crystal  system  functional  remark  energy of the molecule beside the bond before it reacts (relative to the free gas and the empty glass) [eV]
silicon-rich hydrogenated amorphous silicon nitride (SiN:H) with 13% H (modelled as Si52N56H16)  reaction Si-N + HCl → Si-Cl + H-N of one molecule with one Si-N bond, at one 1.76 Å bond picked for a low transition state, with the attacked Si bonded to 3 N and 1 Si, and the leaving N to 3 Si at angles of 106° and 117° to the bond  r²SCAN+rVV10  not checked against measurements; the glass is a bond-switching model  -0.43
a-WO₃  reaction W-O + HBr → W-Br + H-O of one molecule with one W-O bond, at one 1.7 Å bond picked for a low transition state, with the attacked W bonded to 5 O, and the leaving O to 1 W  r²SCAN on r²SCAN+rVV10 geometries  not checked against measurements; a learned potential made the glass; its cells are open ones, with large voids; the search is unsure in glasses with a metal  -0.24
amorphous Zn2SiO4  reaction Si-O + H2 → Si-H + H-O of one molecule with one Si-O bond, at one 1.68 Å bond picked as typical, with the attacked Si bonded to 4 O, and the leaving O to 1 Si and 3 Zn at angles of 87°, 108° and 108° to the bond  rev-vdW-DF2 on r²SCAN+rVV10 geometries  not checked against measurements; a learned potential made the glass; the search is unsure in glasses with a metal  0.17
a-LaAlO₃  reaction Al-O + H2O → Al-OH + H-O of one molecule with one Al-O bond, at one 1.76 Å bond picked for a low transition state and for a low product, with the attacked Al bonded to 4 O, and the leaving O to 2 Al and 1 La at angles of 95° and 121° to the bond  r²SCAN on r²SCAN+rVV10 geometries  not checked against measurements; a learned potential made the glass; other bonds change too; the search is unsure in glasses with a metal; the energy may include a settling of the glass  -0.16
amorphous GeSe2  reaction Se-Se + CH3OH → Se-OCH3 + H-Se of one molecule with one Se-Se bond, at one 2.35 Å bond picked as typical, with the attacked Se bonded to 1 Se and 1 Ge, and the leaving Se to 1 Se and 1 Ge at an angle of 100° to the bond  r²SCAN on r²SCAN+rVV10 geometries  not checked against measurements; a learned potential made the glass  -0.11
a-ZrO₂  reaction Zr-O + H2S → Zr-SH + H-O of one molecule with one Zr-O bond, at one 2.23 Å bond chosen for a low-lying TS, where the attacked Zr has 6 O neighbors and the leaving O has 4 Zr, at 96°, 100° and 121° to the bond  r²SCAN+rVV10  not checked against measurements; a learned potential made the glass; other bonds change too; the search is unsure in glasses with a metal  0.82
a-GeSe  reaction Ge-Se + CH3OH → Ge-OCH3 + H-Se of one molecule with one Ge-Se bond, at one 2.58 Å bond picked as typical, with the attacked Ge bonded to 2 Se and 1 Ge, and the leaving Se to 3 Ge at angles of 92° and 93° to the bond  rev-vdW-DF2 on r²SCAN+rVV10 geometries  not checked against measurements; a learned potential made the glass; includes a lasting rearrangement of the glass  -0.01
B- and P-doped silica glass with B:P:Si = 3:2:14 (simulated as Si₂₈B₆P₄O₇₅)  reaction P-O + HBr → P-Br + H-O of one molecule with one P-O bond, at one 1.56 Å bond selected for a low transition-state energy, attacked P coordinated by 4 O, leaving O by 1 B and 1 P, P–O–B angle 110°  r²SCAN+rVV10  not checked against measurements; the glass is a bond-switching model; other bonds change too; the molecule is no longer intact at the start; includes a lasting rearrangement of the glass  -0.38